With r2SCAN + Boltzmann transport with a constant mean free path, we obtain for full-Heusler LuNi2Sn (r2SCAN structure) (remark: this method missed its lab check) an apparent carrier density from the size of the mean Hall coefficient at 295 K of 3.80 ×10²² cm⁻³ and a Hall mobility at 295 K per nm of mean free path of 1.27 cm²/(V s).